r2SCAN meta-GGA predicts that a Zn atom (neighbours O at 1.90, 1.93 and 1.94 Å; nearest metal Ga at 2.82 Å; 2.62 Å from the defect) at an O vacancy (charge +1; the missing O was bonded to 2 Ga and 1 Zn; nearest metals Ga at 1.8 Å, Ga at 1.9 Å, Zn at 2.6 Å, Ga at 3.5 Å and Ga at 3.8 Å) in Ga-Zn-O in the amorphous phase (Ga:Zn at. ratio 1:1) (remark: a learned potential made the glass; this form is never the stable one in HSE06) has a spin-up minus spin-down s-electron count in the atomic PAW sphere of -0.001 electrons, a p-orbital spin population in the atom's PAW sphere of 0.000 electrons and a spin-up minus spin-down d occupation in the atom's PAW sphere of 0.003 electrons.